Calculations on VCrGe2 (space group C2/m) with r2SCAN meta-GGA yield an average volume per atom of 15.6 Å^3/atom.

With r2SCAN meta-GGA, we obtain for CuGa2Si2N5 (space group Cc) an average volume per atom of 10.4 Å^3/atom.

With r²SCAN+U, we obtain for LaGa3O6 (space group P2_1/c) (NM calculation) an average volume per atom of 11.3 Å^3/atom.

With r2SCAN meta-GGA, we obtain for FeAuSi2 (space group P4/mmm) an average volume per atom of 13.4 Å^3/atom.

With r2SCAN meta-GGA, we obtain for Sr2CrRuO6 (space group Cmc2_1) an average volume per atom of 12.3 Å^3/atom.

Calculations on BiRuO4 (space group C2/c) with r²SCAN+rVV10 yield an average volume per atom of 12.2 Å^3/atom.

With r²SCAN+rVV10, we obtain for Mg2HfAs (space group Cmcm) an average volume per atom of 19.2 Å^3/atom.

With r2SCAN meta-GGA, we obtain for CaZnHf2N4 (space group Cm) an average volume per atom of 12.5 Å^3/atom.

With HSE06+D3, we obtain for ordered GeSe0.8S0.2 (space group Pnma) an average volume per atom of 23.0 Å^3/atom.

With r²SCAN+U+rVV10, we obtain for BiCuNi2O6 (space group Pnnm) an average volume per atom of 10.9 Å^3/atom.

Calculations on ordered Hf0.5Zr1.5C (space group P6_3/mmc) with r2SCAN meta-GGA yield an average volume per atom of 16.7 Å^3/atom.

Calculations on Cu4ZnO3 (space group R-3m) with r2SCAN meta-GGA yield an average volume per atom of 12.7 Å^3/atom.